DFT results

compound  case  method  remark  initial-state O 1s binding-energy shift (relative to its element's mean in the defect-free film) [eV]  initial-state O 1s binding-energy shift (relative to the same atom without the defect) [eV]
non-crystalline InGaZnO4 formed by cooling at 3 kelvin per picosecond  O atom (bonded to 2 In and 1 Ga; to 3 In and 1 Ga without the defect; 3.92 Å from the defect) at interstitial H (charge -1; as a hydroxyl; nearest metals Ga at 2.4 Å, Ga at 2.4 Å, Zn at 2.5 Å, In at 3.1 Å and In at 3.2 Å)  r²SCAN  not checked against measurements; a learned potential made the glass; metals trap two of the electrons, and in HSE06 such forms are almost never as stable as charge +1; includes a lasting rearrangement of the glass; without the cell's charged background, about 0.2 eV higher per unit of positive charge; with the core hole its sign may differ  -0.68  -0.34
In-Zn-O in the amorphous phase (In:Zn at. ratio 1:3)  O atom (bonded to 1 In and 3 Zn; 3.31 Å from the defect) at an O vacancy (charge 0; the missing O was bonded to 4 Zn; nearest metals Zn at 1.5 Å, Zn at 1.9 Å, Zn at 2.2 Å, Zn at 2.3 Å and Zn at 3.3 Å)  r²SCAN  not checked against measurements; a learned potential made the glass; includes a lasting rearrangement of the glass; with the core hole its sign may differ  0.33  0.16
amorphous In-Ga-Zn-O (In:Ga:Zn = 1:1:4)  O atom (bonded to 2 In and 2 Zn; 3.26 Å from the defect) at an O vacancy holding one H (charge +1; as H on metal; the missing O was bonded to 1 In and 3 Zn; nearest metals Zn at 1.7 Å, Zn at 1.9 Å, In at 2.2 Å, Zn at 2.5 Å and Ga at 3.6 Å)  r²SCAN  not checked against measurements; a learned potential made the glass; without the cell's charged background, about 0.2 eV higher per unit of positive charge; with the core hole its sign may differ  0.34  0.09
amorphous In-Ga-Zn-O (In:Ga:Zn = 1:3:2)  O atom (bonded to 2 Ga; 2.73 Å from the defect) at an O vacancy (charge 0; the missing O was bonded to 2 Ga and 1 Zn; nearest metals Ga at 1.6 Å, Ga at 1.7 Å, Zn at 1.8 Å, Ga at 3.7 Å and Zn at 3.9 Å)  r²SCAN  not checked against measurements; a learned potential made the glass; with the core hole its sign may differ  -0.70  0.09
amorphous In-Ga-Zn-O (In:Ga:Zn = 1:1:2)  O atom (bonded to 2 In, 1 Ga and 1 Zn; to 1 In, 1 Ga and 1 Zn without the defect; 2.96 Å from the defect) at an O vacancy holding two H (charge 0; as two H on metals; the missing O was bonded to 1 In, 1 Ga and 2 Zn; nearest metals In at 1.9 Å, Zn at 2.4 Å, Zn at 2.4 Å, Ga at 2.7 Å and Zn at 3.4 Å)  r²SCAN  not checked against measurements; a learned potential made the glass; includes a lasting rearrangement of the glass; with the core hole its sign may differ  0.25  0.47
amorphous In-Ga-Zn-O (In:Ga:Zn = 5:1:6)  O atom (bonded to 1 In and 3 Zn; 3.04 Å from the defect) at an O vacancy holding two H (charge +2; as one H on metal and a hydroxyl; the missing O was bonded to 1 In, 1 Ga and 1 Zn; nearest metals Zn at 1.7 Å, Ga at 2.0 Å, In at 2.8 Å, Zn at 3.3 Å and Zn at 3.3 Å)  r²SCAN  not checked against measurements; a learned potential made the glass; without the cell's charged background, about 0.2 eV higher per unit of positive charge; with the core hole its sign may differ  -0.09  0.16
In-Zn-O in the amorphous phase (In:Zn at. ratio 5:1)  O atom (bonded to 3 In and 1 Zn; to 2 In and 1 Zn without the defect; 3.51 Å from the defect) at interstitial H (charge -1; as H on metal; nearest metals In at 1.9 Å, In at 2.3 Å, Zn at 2.6 Å, Zn at 2.9 Å and In at 3.2 Å)  r²SCAN  not checked against measurements; a learned potential made the glass; usually not the lowest form at this charge; without the cell's charged background, about 0.2 eV higher per unit of positive charge; with the core hole its sign may differ  0.05  0.26
amorphous In-Ga-Zn-O (In:Ga:Zn = 2:1:1)  O atom (bonded to 1 In and 3 Zn; 3.19 Å from the defect) at an O vacancy (charge 0; the missing O was bonded to 1 In, 1 Ga and 2 Zn; nearest metals In at 1.5 Å, Ga at 1.8 Å, Zn at 1.8 Å, Zn at 2.8 Å and Ga at 3.7 Å)  r²SCAN  not checked against measurements; a learned potential made the glass; with the core hole its sign may differ  -0.10  -0.01
amorphous In-Ga-Zn-O (In:Ga:Zn = 1:3:6)  O atom (bonded to 3 Zn; 3.12 Å from the defect) at an O vacancy (charge +2; the missing O was bonded to 1 Ga and 2 Zn; nearest metals Ga at 1.8 Å, Zn at 2.6 Å, Zn at 3.0 Å, Zn at 3.3 Å and Zn at 3.5 Å)  r²SCAN  not checked against measurements; a learned potential made the glass; includes a lasting rearrangement of the glass; without the cell's charged background, about 0.2 eV higher per unit of positive charge; with the core hole its sign may differ  -0.56  -0.27
amorphous In-Ga-Zn oxide (In:Ga:Zn = 4:2:3)  O atom (bonded to 2 In, 1 Ga and 1 Zn; to 2 In, 2 Ga and 1 Zn without the defect; 2.35 Å from the defect) at an O vacancy (charge 0; the missing O was bonded to 2 In and 1 Ga; nearest metals Ga at 1.4 Å, In at 1.8 Å, In at 2.3 Å, Zn at 2.7 Å and Zn at 3.4 Å)  r²SCAN  not checked against measurements; a learned potential made the glass; with the core hole its sign may differ  -0.07  0.13
amorphous In-Ga-Zn oxide (In:Ga:Zn = 3:1:2)  O atom (bonded to 2 In and 1 Zn; 3.85 Å from the defect) at interstitial H (charge -1; as H on metal; nearest metals Zn at 1.8 Å, In at 1.9 Å, In at 2.8 Å, Zn at 3.1 Å and Ga at 3.3 Å)  r²SCAN  not checked against measurements; a learned potential made the glass; usually not the lowest form at this charge; without the cell's charged background, about 0.2 eV higher per unit of positive charge; with the core hole its sign may differ  -0.25  -0.15
amorphous In-Ga-Zn oxide (In:Ga:Zn = 5:1:3)  O atom (of a hydroxyl; neighbours Ga at 1.92 Å (which has 4 O), Zn at 2.04 Å (4 O), In at 2.47 Å (6 O); H at 1.002 Å; 1.0 Å from the defect) at interstitial H (charge +1; as a hydroxyl; nearest metals Zn at 2.2 Å, Ga at 2.4 Å, In at 2.5 Å, In at 2.8 Å and In at 2.9 Å)  r²SCAN  not checked against measurements; a learned potential made the glass; without the cell's charged background, about 0.2 eV higher per unit of positive charge; with the core hole its sign may differ  0.71  1.35
Ga-Zn-O in the amorphous phase (Ga:Zn at. ratio 5:1)  O atom (bonded to 1 Ga and 2 Zn; 3.15 Å from the defect) at an O vacancy holding two H (charge +2; as one H on metal and a hydroxyl; the missing O was bonded to 3 Ga; nearest metals Ga at 1.8 Å, Ga at 1.9 Å, Ga at 2.2 Å, Ga at 3.4 Å and Ga at 3.7 Å)  r²SCAN  not checked against measurements; a learned potential made the glass; without the cell's charged background, about 0.2 eV higher per unit of positive charge; with the core hole its sign may differ  -0.76  0.14
amorphous In-Ga-Zn-O (In:Ga:Zn = 1:2:1)  O atom (bonded to 1 In, 1 Ga and 2 Zn; 3.41 Å from the defect) at an O vacancy holding two H (charge +2; as one H on metal and a hydroxyl; the missing O was bonded to 1 In, 2 Ga and 1 Zn; nearest metals Zn at 1.8 Å, In at 2.0 Å, Ga at 2.4 Å, Ga at 2.8 Å and Ga at 3.2 Å)  r²SCAN  not checked against measurements; a learned potential made the glass; includes a lasting rearrangement of the glass; without the cell's charged background, about 0.2 eV higher per unit of positive charge; with the core hole its sign may differ  0.00  -0.01
In-Ga-O in the amorphous phase (In:Ga at. ratio 3:1)  O atom (bonded to 3 In; 2.87 Å from the defect) at an O vacancy holding two H (charge 0; as two H on metals; the missing O was bonded to 1 In and 2 Ga; nearest metals Ga at 1.8 Å, In at 2.2 Å, Ga at 2.5 Å, Ga at 2.9 Å and Ga at 3.5 Å)  r²SCAN  not checked against measurements; a learned potential made the glass; with the core hole its sign may differ  -0.27  0.02
amorphous In-Ga-Zn oxide (In:Ga:Zn = 2:3:1)  O atom (bonded to 2 In and 1 Ga; 3.56 Å from the defect) at an O vacancy holding one H (charge +1; as H on metal; the missing O was bonded to 2 In, 1 Ga and 1 Zn; nearest metals Ga at 1.8 Å, In at 2.1 Å, Zn at 2.5 Å, In at 2.5 Å and In at 3.6 Å)  r²SCAN  not checked against measurements; a learned potential made the glass; without the cell's charged background, about 0.2 eV higher per unit of positive charge; with the core hole its sign may differ  0.22  0.16
amorphous In-Ga oxide (In:Ga = 1:1)  O atom (bonded to 1 In and 2 Ga; 3.32 Å from the defect) (the higher in shift of 2 such) at an O vacancy (charge +2; the missing O was bonded to 2 In and 1 Ga; nearest metals In at 2.1 Å, In at 2.7 Å, Ga at 3.0 Å, Ga at 3.1 Å and Ga at 3.2 Å)  r²SCAN  not checked against measurements; a learned potential made the glass; includes a lasting rearrangement of the glass; without the cell's charged background, about 0.2 eV higher per unit of positive charge; with the core hole its sign may differ  0.32  0.26
amorphous Ga2O3  O atom (bonded to 3 Ga; 3.29 Å from the defect) at an O vacancy holding one H (charge -1; as H on metal; the missing O was bonded to 3 Ga; nearest metals Ga at 1.7 Å, Ga at 1.9 Å, Ga at 2.3 Å, Ga at 3.4 Å and Ga at 3.6 Å)  r²SCAN  not checked against measurements; a learned potential made the glass; metals trap two of the electrons, and in HSE06 such forms are almost never as stable as charge +1; without the cell's charged background, about 0.2 eV higher per unit of positive charge; with the core hole its sign may differ  -0.15  0.07
amorphous In-Ga-Zn-O (In:Ga:Zn = 2:2:1)  O atom (bonded to 2 In and 1 Zn; 2.97 Å from the defect) at interstitial H (charge -1; as H on metal; nearest metals In at 1.9 Å, In at 2.0 Å, Zn at 2.5 Å, Ga at 2.7 Å and Zn at 3.1 Å)  r²SCAN  not checked against measurements; a learned potential made the glass; usually not the lowest form at this charge; includes a lasting rearrangement of the glass; without the cell's charged background, about 0.2 eV higher per unit of positive charge; with the core hole its sign may differ  -0.44  -0.19
amorphous In-Zn oxide (In:Zn = 1:2)  O atom (bonded to 3 In and 1 Zn; to 2 In and 2 Zn without the defect; 3.70 Å from the defect) at interstitial H (charge -1; as a hydroxyl; nearest metals Zn at 2.5 Å, Zn at 2.5 Å, Zn at 2.7 Å, In at 2.9 Å and Zn at 3.1 Å)  r²SCAN  not checked against measurements; a learned potential made the glass; it may ionize in a larger cell; metals trap two of the electrons, and in HSE06 such forms are almost never as stable as charge +1; includes a lasting rearrangement of the glass; without the cell's charged background, about 0.2 eV higher per unit of positive charge; with the core hole its sign may differ  -0.48  -0.45
Ga-Zn-O in the amorphous phase (Ga:Zn at. ratio 1:1)  O atom (bonded to 2 Ga and 2 Zn; to 2 Ga and 1 Zn without the defect; 2.44 Å from the defect) at an O vacancy holding two H (charge 0; as two H on metals; the missing O was bonded to 2 Ga and 1 Zn; nearest metals Ga at 1.8 Å, Zn at 1.9 Å, Ga at 2.2 Å, Zn at 3.2 Å and Ga at 3.2 Å)  r²SCAN  not checked against measurements; a learned potential made the glass; with the core hole its sign may differ  0.12  -0.43
amorphous In-Ga-Zn-O (In:Ga:Zn = 3:1:1)  O atom (bonded to 3 In and 1 Zn; 3.08 Å from the defect) at an O vacancy holding two H (charge 0; as two H on metals; the missing O was bonded to 1 In and 3 Zn; nearest metals Zn at 1.9 Å, Zn at 2.1 Å, In at 2.1 Å, Zn at 2.8 Å and Zn at 3.3 Å)  r²SCAN  not checked against measurements; a learned potential made the glass; with the core hole its sign may differ  0.34  -0.17
amorphous In-Ga-Zn oxide (In:Ga:Zn = 4:1:1)  O atom (bonded to 1 In, 2 Ga and 1 Zn; 3.80 Å from the defect) at interstitial H (charge -1; as a hydroxyl; nearest metals Zn at 2.3 Å, Ga at 2.5 Å, In at 2.5 Å, Zn at 2.7 Å and Ga at 2.8 Å)  r²SCAN  not checked against measurements; a learned potential made the glass; it may ionize in a larger cell; metals trap two of the electrons, and in HSE06 such forms are almost never as stable as charge +1; without the cell's charged background, about 0.2 eV higher per unit of positive charge; with the core hole its sign may differ  0.19  -0.28
In-Zn-O in the amorphous phase (In:Zn at. ratio 1:1)  O atom (bonded to 3 In and 1 Zn; 2.28 Å from the defect) at interstitial H (charge +1; as a hydroxyl; nearest metals Zn at 2.5 Å, In at 2.6 Å, In at 2.6 Å, Zn at 2.6 Å and Zn at 2.9 Å)  r²SCAN  not checked against measurements; a learned potential made the glass; includes a lasting rearrangement of the glass; without the cell's charged background, about 0.2 eV higher per unit of positive charge; with the core hole its sign may differ  0.07  -0.04